First-principles data

zinc-blende ZnO, substitutional Br impurity at the O site, site fraction 1/16 by BLYP+D3 (remark: doubtful) -> energy of substitution 2.7 eV